monoclinic hafnium oxide in P21/c, no. 14, defect pair of a missing O atom and the H interstitial, on O bonded to 4 Hf at 2.20 Å on average, magnetization 1 μB per cell at charge 0 and 0 μB per cell at charge -1, not the lowest-energy form at charge 0
functional: HISS
remark: one charge is never the lowest (negative U); one vibration describes it poorly; the host also self-traps holes; such values missed their lab check
full width at half maximum of the emission band at 0 K for hole capture at charge -1: 0.49 eV